DFT-HSE06 run on Hf3MgN4 (space group Pm-3m) finished: compression modulus = 262 GPa